ωB97M-V/C-PCM//B3LYP-D4 predicts that the aqueous cleavage of the Si-O bond of Si(OH)3-OPO(OH)2 (a cluster model of phosphosilicate glass) by HF with H3PO4 (3 further explicit waters, etchant at 1 mol/L, its parts already together, associative path) (remark: this method missed its lab check; the change with temperature is unreliable) has a log10 of the Eyring rate per bond in s⁻¹ (80 °C, 1 mol/L of preassociated etchant) of 3.2 and a log10 of the Eyring rate per bond in s⁻¹ (160 °C, 1 mol/L of preassociated etchant) of 2.7.

r2SCAN on HSE06 geometries gives substitutional sulfur paired with substitutional gallium in Ge (at the measured lattice, charge 0, spin 1/2, about C3v symmetry, nucleus: Ga with 3 Ge at 2.43 Å and 1 S at 2.52 Å, part of the defect, 4.03 Å from the atom with the most spin) (remark: the cell is far too small for this state; sensitive to the k-mesh) a net spin on the atom (in its Voronoi cell) of 0.011 electrons.

r2SCAN ΔSCF on r2SCAN+rVV10 geometries predicts that a surface Hf atom (bonded to 6 O, and to Br of the adsorbate; 3.1 Å below the adsorbate-free surface's top heavy atom) beside reacted SiBr4 (split into Br3Si (on O) and Br (on Hf)) on amorphous HfO2 with 6.7 OH per nm² (coverage 0.84 per nm²) (remark: its lab check passed, but had no case like this; one small patch, and a learned potential made the glass; other products may be lower; less sure for a transition metal in a compound) has a core-level Hf 4f7/2 binding-energy shift (relative to the substrate's own line) of 0.54 eV, an initial-state part of the Hf 4f7/2 shift (relative to the substrate's own line) of 0.57 eV and a final-state (screening) part of the Hf 4f7/2 shift (relative to the substrate's own line) of -0.03 eV.

DFT-HSE06 gives a carbon interstitial paired with vanadium substituting for silicon in 4H-SiC (4H polytype, charge +2, spin 1/2, on the quasi-cubic site of Si, about Cs symmetry, nucleus: Si with 4 C at 1.86 to 1.92 Å, 3.55 Å from the atom with the most spin, mean of 2 alike) (remark: the isotropic part lacks core polarization) a principal ²⁹Si hyperfine value (smallest in size) of -49.1 MHz, a principal ²⁹Si hyperfine value (middle in size) of -49.2 MHz and a principal ²⁹Si hyperfine value (largest in size) of -67.6 MHz.

r2SCAN+rVV10 gives a Cl atom (bonded to Hf; one of 2 alike) of intact adsorbed HfCl4 on bare Si<sub>0.5</sub>Ge<sub>0.5</sub>(100) in the p(2×2) buckled-dimer reconstruction (coverage 0.82 per nm²) (remark: one random arrangement of the alloy) a bond length Cl-Hf of 2.32 Å and a height above the adsorbate-free surface's top heavy atom of 3.5 Å.

DFT-HSE06 predicts that titanium substituting for aluminum paired with oxygen substituting for nitrogen in AlN (charge 0, spin 1, about Cs symmetry, nucleus: Al with 4 N at 1.85 to 1.92 Å, 2.98 Å from the atom with the most spin, mean of 2 alike) (remark: the isotropic part lacks core polarization) has an isotropic ²⁷Al hyperfine coupling a of 6.69 MHz and an axial ²⁷Al hyperfine coupling b (A∥ = a + 2b) of 0.44 MHz.

r2SCAN ΔSCF on HSE06 geometries predicts that a Hf atom (bonded to 6 O at 2.02 to 2.35 Å; bonded to the added O; 0.5 Å into the amorphous HfO2 from the interface) at interstitial O (charge 0; 0.5 Å into the amorphous HfO2 from the interface) in a stack of amorphous HfO<sub>2</sub>/amorphous InGaZnO<sub>4</sub> heterostructure (remark: atoms' shifts narrowly missed their lab check; one small model of the interface; the frozen core made Hf's shifts 21% too large in test molecules) has a core-level Hf 4f binding-energy shift (relative to the same atom without the defect) of -0.10 eV.

optB88-vdW//rev-vdW-DF2 predicts that the dissociation of adsorbed HCHO to adsorbed CH<sub>2</sub> and O on Mo(110) with 2.3 preadsorbed acetylacetonate ligands per nm² (1.75 nm² cell, acac: acetylacetonate) (remark: the same calculation in rev-vdW-DF2 missed its lab check on clean surfaces' barriers; the layer has a lower arrangement that the search missed; any barrier to entering the layer is left out) has an energy of the transition state relative to the gas-phase reactant of -1.29 eV.

r2SCAN + Landauer transport gives tantalum at the Σ5 [001](310) symmetrical tilt grain boundary in fcc iridium (substituting for Ir, 1.07 solute atoms per nm²) (remark: this method missed its lab check on pure metals' clean boundaries; may not be converged) a specific resistance added to the clean boundary's of 0.053 fΩ m², a specific resistance of 0.842 fΩ m², a mean electron reflection probability of 63.3 % and a Landauer conductance per area of 0.7513 ×10¹⁵ S/m².

transition-state theory on rev-vdW-DF2//r2SCAN+rVV10 predicts that the etch step CH3F(g) → CH3 (on 1 Sb) + F (on 1 Ga) (CH3F breaking its C-F bond) on adsorbate-free GaSb(110) (1.58 nm² cell) (remark: not checked against measurements) has a log10 of the rate of crossing the barrier in s⁻¹ (from the gas at 1 Torr, per free site, 25 °C) of -2.8, a log10 of the rate of crossing the barrier in s⁻¹ (from the gas at 1 Torr, per free site, 250 °C) of -0.8, a log10 of the rate of crossing the barrier in s⁻¹ (from the gas at 1 Torr, per free site, 600 °C) of 0.5, a log10 of the rate constant of crossing the barrier in s⁻¹ (from the adsorbed state, 25 °C) of 2.3, a log10 of the rate constant of crossing the barrier in s⁻¹ (from the adsorbed state, 250 °C) of 6.1 and a log10 of the rate constant of crossing the barrier in s⁻¹ (from the adsorbed state, 600 °C) of 8.1.

binary-encounter-Bethe (BEB) theory on Hartree-Fock orbitals with an ωB97M-V threshold gives gaseous CoCp(CNMe) (name: (cyclopentadienyl)(methyl isocyanide)cobalt) (remark: not checked against measurements) a total electron-impact ionization cross section at 8 eV of 0.325 Å² and a total electron-impact ionization cross section at 10 eV of 1.27 Å².

LAK ΔSCF on r2SCAN geometries predicts that amorphous Ga-Zn oxide (Ga:Zn = 1:5) (defect-free, quenched sample 4) (remark: such values missed their lab check; a learned potential made the glass) has a change in the mean binding-energy difference O 1s less Ga 2p (relative to crystalline β-Ga2O3) of -0.16 eV and a change in the mean binding-energy difference O 1s less Zn 2p (relative to crystalline ZnO) of -0.28 eV.

r2SCAN on HSE06 geometries predicts that chromium substituting for silicon in Si<sub>2</sub>N<sub>2</sub>O (Cmc2<sub>1</sub>, no. 36) (charge -2, spin 2, about C1 symmetry, nucleus: O with 1 Si at 1.58 Å and 1 Cr at 1.90 Å, 1.9 Å from the atom with the most spin) (remark: in a test radical the isotropic part was over 25% off the all-electron value) has an isotropic ¹⁷O hyperfine coupling a of -0.29 MHz and an axial ¹⁷O hyperfine coupling b (A∥ = a + 2b) of 1.63 MHz.

r2SCAN+rVV10 predicts that the band of the C-C stretch of CH bonded to two C and Ru (mixed with the skeletal bend at CH bonded to two C and Ru; C-C stretch of CH2 bonded to two C; the lower in wavenumber of 2 such; one mode per cell) at the reacting site after the step Ru(chd)(CO)3 → Ru(chd)(CO)2* + CO (chd = 1,3-cyclohexadiene) on β-Si3N4(0001) with 6.0 NH2 and 6.0 NH per nm² (1.5 nm² cell) (remark: the product may have lower forms) has a mean length of the stretching bonds of 1.427 Å, a Cartesian force constant between the bond's two atoms (along the bond) of 28.9 eV/Å² and a share of the named motion in the band of 33 %.

r2SCAN+rVV10 predicts that the reaction WCl5 → WCl4* + Cl* (dissociative adsorption) on clean (110) surface of Cu (1.08 nm² cell) has a W-Cl distance at the transition state (a bond that the reaction breaks) of 3.19 Å and a lower bound on the transition state's imaginary frequency of 36 cm-1.

HSE06 on r2SCAN geometries predicts that an O atom (bonded to 2 Ga and 1 Zn at 1.83 to 2.00 Å) (the higher in coupling of 2 such) in amorphous Ga-Zn-O with Ga:Zn = 1:2 (defect-free, quenched sample 4) (remark: such values missed their lab check; a learned potential made the glass) has a quadrupole coupling C_Q of ¹⁷O of 5.57 MHz.

DFT-r2SCAN gives V solute in Ti<sub>5</sub>Si<sub>3</sub> (P6<sub>3</sub>/mcm, no. 193) (rich limits set by the pure elements or spontaneous vacancies, ignoring other compounds) (remark: not checked against measurements) an equilibrium activation energy of diffusion as an interstitial, from its most stable site (Ti-rich) of 2.82 eV and an equilibrium activation energy of diffusion as an interstitial, from its most stable site (Si-rich) of 4.12 eV.

RPBE on rescaled r2SCAN geometries predicts that a free-standing 0.75 nm thick (100) film of OsAl (Pm-3m) (5 atomic layers, both faces Al-terminated) has a density of states at the Fermi level of 0.270 states/(eV atom).

r2SCAN+rVV10 predicts that the reaction Sn* + 4 F* + 2 C2H6(g) → Sn vacancy + SnF2(C2H5)2(g) + 2 HF(g) at a top Sn atom (originally bonded to 5 O and 1 F) on fluorinated rutile SnO<sub>2</sub>(110) surface with F coverage of 9.3 nm⁻² (1.29 nm² cell) (remark: this method missed its lab check on which materials etch; sensitive to the slab's thickness) has an overall reaction energy per atom removed of 7.04 eV.

PW6B95-D3(BJ)//ωB97X-D3(BJ) predicts that the gas-phase protolysis SiH2Cl2 + CH3SH → SiH2ClSCH3 + HCl has a reaction enthalpy at 298 K of 31.0 kJ/mol.

RPBE//r2SCAN+rVV10 gives the removal of one surface atom as NbO2(g) on initially bare Nb(110), after adsorbing 6.5 O per nm² (0.92 nm² cell) (remark: not checked against measurements; an upper bound) a removal energy (at the easiest site found, with any ligands taken from the surface) of 7.19 eV.

DFT-HSE06 predicts that nitrogen substituting for oxygen in cuprite (Cu<sub>2</sub>O) (net spin 1 μB at charge 0 and 0 μB at charge -1) (remark: such values missed their lab check) has an emission width at 0 K (electron capture at charge 0) of 0.13 eV and an emission width at 0 K (hole capture at charge -1) of 0.12 eV.

HSE06 ΔSCF on r2SCAN+rVV10 geometries gives an F atom (bonded to 2 La of the surface) of reacted ClF3 (split into ClF (on La) and 2 × F (on La)) on bare hexagonal La<sub>2</sub>O<sub>3</sub>(0001) surface (coverage 0.83 per nm²) (remark: its lab check passed, but had no case like this; other products may be lower; a little less sure, as it converged slowly) a core-level F 1s binding energy (from the vacuum level of the adsorbate-free surface, calibrated to one measured line) of 688.49 eV.

r2SCAN+rVV10 predicts that an Ag(001) top electrode / P4mm BaTiO<sub>3</sub>(001) / SrO-terminated SrRuO<sub>3</sub>(001) bottom electrode stack under short-circuit conditions (17 cation planes thick, ending in TiO2, cubic perovskite SrRuO3 and fcc Ag strained to fit the film, abrupt single-domain model, polarized away from the top interface, at the interface that the polarization points away from) (remark: not checked against measurements) has a distance from the film's outermost cations to the electrode's first plane of 2.51 Å, a buckling of the electrode's first plane of 0.00 Å, a Bader charge of the nearer half of the electrode of 1.30 e/nm², a mean Bader charge of the film's outermost O of -1.23 e and a greatest height of the film's O beyond its outermost cations of 0.17 Å.

RPBE//rev-vdW-DF2 gives the reaction SiH4* + F* → SiH3* + HF* on Si-terminated IrSi(011) (axes b < a < c) precovered with 5.1 F per nm² (1.57 nm² cell) (remark: not checked against measurements; an adsorbed state may be short-lived; it may split as it lands; the surface itself rearranges; the layer rearranges into a higher form than its reference, and a lower one may exist) a reaction energy (each species adsorbed separately) of -1.11 eV.

DFT-r2SCAN gives an O atom (bonded to 3 Ga at 1.91 to 1.98 Å) in am-Ga<sub>2</sub>O<sub>3</sub> (defect-free, quenched sample 6) (remark: such values missed their lab check; a learned potential made the glass) a quadrupole coupling C_Q of ¹⁷O of 3.88 MHz and a field-gradient asymmetry η of 0.50.

DFT-HSE06 predicts that molybdenum substituting for aluminum in α-Al<sub>2</sub>O<sub>3</sub> (R-3c, no. 167) (charge +2, spin 1/2, about C1 symmetry, nucleus: Al with 6 O at 1.84 to 1.96 Å, 3.32 Å from the atom with the most spin) has a quadrupole coupling eQVzz/h of ²⁷Al of -1.73 MHz, a field-gradient asymmetry η of 0.17, a net spin on the atom (in its Voronoi cell) of 0.005 electrons, a net s spin on the atom (in its PAW sphere) of 0.002 electrons, a net p spin on the atom (in its PAW sphere) of 0.003 electrons and a net d spin on the atom (in its PAW sphere) of 0.001 electrons.

rev-vdW-DF2 predicts that the Co_5 cluster on α-cristobalite SiO<sub>2</sub>(101) (4.9 NH<sub>2</sub>/nm²) (lowest form found, unreacted with the surface) (remark: the same calculation in r2SCAN+rVV10 missed its lab check; may include a change of the surface itself; the surface is metastable, as it has a lower form) has a binding energy per atom against isolated adatoms (positive if bound) of 0.99 eV, an energy per atom relative to the bulk metal of 2.34 eV and a binding energy per atom against free atoms (positive if bound) of 2.83 eV.

HSE06 on r2SCAN geometries predicts that an O atom (bonded to 3 In; 2.98 Å from the defect) at interstitial H (charge +1; as a hydroxyl; nearest metals In at 2.6 Å, Zn at 2.6 Å, In at 2.7 Å, In at 2.7 Å and In at 3.0 Å) in amorphous In-Zn-O with In:Zn = 2:1 (remark: such values missed their lab check; a learned potential made the glass; includes a lasting rearrangement of the glass) has a quadrupole coupling C_Q of ¹⁷O of 4.15 MHz.

transition-state theory on RPBE with r2SCAN+rVV10's prefactor predicts that a Fe adatom on Pt(100) (remark: the same calculation in r2SCAN+rVV10 missed its lab check on barriers; the prefactor is assumed, and may be tenfold off) has a rate per path of exchange with a surface atom (25 °C) of 22000 s⁻¹, a rate per path of exchange with a surface atom (100 °C) of 1e+06 s⁻¹, a rate per path of exchange with a surface atom (250 °C) of 8.1e+07 s⁻¹ and a rate per path of exchange with a surface atom (400 °C) of 9.2e+08 s⁻¹.

HSE06//r2SCAN+rVV10 predicts that an isolated Si atom on a single WSe<sub>2</sub> layer (remark: the same calculation in r2SCAN+rVV10 missed its lab check on barriers; assumes that the spin changes freely along the path) has a hopping diffusion barrier in the easiest direction of 0.390 eV.

optB88-vdW on rev-vdW-DF2 geometries gives an ordered monolayer of the phosphonic acid C11H23O3P (R-PO(OH)2 → RPO3H* + H*, R = undec-10-enyl, H* on a surface anion) on bare anatase TiO<sub>2</sub>(101) slab (2.58 molecules per nm², 1 per cell) (remark: this kind of calculation missed its lab check; such changes were mostly too negative) a change in work function on coating (the step in the vacuum level, with no band bending) of -1.26 eV.